Computed values

At the harmonic transition-state theory on optB88-vdW//rev-vdW-DF2 level, Rh(C2H4)(CO)2* → Rh(CO)2* + C2H4* on Rh(111) (remark: the same calculation in rev-vdW-DF2 missed its lab check on barriers; DFT didn't follow the whole path) shows a base-10 logarithm of the forward reaction rate constant in s⁻¹ at 200 °C of 5.7, a base-10 logarithm of the forward reaction rate constant in s⁻¹ at 300 °C of 7.0, a base-10 logarithm of the forward reaction rate constant in s⁻¹ at 400 °C of 7.9 and a log10 of the reverse reaction rate per site in s⁻¹ at unit coverages and 300 °C of 8.3. According to harmonic transition-state theory on r2SCAN+rVV10//rev-vdW-DF2, H transfer from adsorbed HCOOH to adsorbed acac, giving Hacac* + HCOO*, on Ru(10-11) (Hacac: acetylacetone (enol), acac: acetylacetonate) (remark: the same calculation in rev-vdW-DF2 missed its lab check on barriers) has a log10 of the forward rate constant in s⁻¹ at 200 °C, per site at unit coverages of 8.9, a log10 of the forward rate constant in s⁻¹ at 300 °C, per site at unit coverages of 9.9, a log10 of the forward rate constant in s⁻¹ at 400 °C, per site at unit coverages of 10.7 and a log10 of the reverse reaction rate per site in s⁻¹ at unit coverages and 300 °C of 8.7. At the harmonic transition-state theory on RPBE//rev-vdW-DF2 level, the reaction CH2CC* → CHCC* + H* on Mo(111) shows a base-10 logarithm of the forward reaction rate constant in s⁻¹ at 200 °C of 6.0, a base-10 logarithm of the forward reaction rate constant in s⁻¹ at 300 °C of 7.2, a base-10 logarithm of the forward reaction rate constant in s⁻¹ at 400 °C of 8.1 and a log10 of the reverse reaction rate per site in s⁻¹ at unit coverages and 300 °C of 6.2. At the harmonic transition-state theory on RPBE//rev-vdW-DF2 level, the reaction Ir(MeCp)(cod)* + O* → Ir(cod)* + cyclo[C(CH3)(O)CHCHCHCH]* on Ir(211) (cod: 1,5-cyclooctadiene) (remark: the saddle is only one stage's, and another may be higher; a much lower path may exist; DFT didn't follow the whole path) shows a log10 of the forward rate constant in s⁻¹ at 200 °C, per site at unit coverages of -17.5, a log10 of the forward rate constant in s⁻¹ at 300 °C, per site at unit coverages of -12.2, a log10 of the forward rate constant in s⁻¹ at 400 °C, per site at unit coverages of -8.5 and a log10 of the reverse reaction rate per site in s⁻¹ at unit coverages and 300 °C of -22.8. At the harmonic transition-state theory on r2SCAN+rVV10//rev-vdW-DF2 level, bond scission in adsorbed Si2H6 yielding SiH3SiH2* + H* on the Si/Ti-terminated (131) plane of the C54 polymorph of TiSi2 (Miller indices for a < b < c) (remark: the same calculation in rev-vdW-DF2 missed its lab check on barriers) shows a base-10 logarithm of the forward reaction rate constant in s⁻¹ at 200 °C of 12.8, a base-10 logarithm of the forward reaction rate constant in s⁻¹ at 300 °C of 12.8, a base-10 logarithm of the forward reaction rate constant in s⁻¹ at 400 °C of 12.9 and a log10 of the reaction probability per gas-surface collision at 300 °C of 0.0. According to harmonic transition-state theory on optB88-vdW//rev-vdW-DF2, the elementary step HN(CH3)2* + * → N(CH3)2* + H* on θ-CuAl2(001) with Al termination (remark: the same calculation in rev-vdW-DF2 missed its lab check on barriers) has a base-10 logarithm of the forward reaction rate constant in s⁻¹ at 200 °C of 6.1, a base-10 logarithm of the forward reaction rate constant in s⁻¹ at 300 °C of 7.3, a base-10 logarithm of the forward reaction rate constant in s⁻¹ at 400 °C of 8.2, a log10 of the reverse reaction rate per site in s⁻¹ at unit coverages and 300 °C of 5.6 and a log10 of the reaction probability per gas-surface collision at 300 °C of -0.1.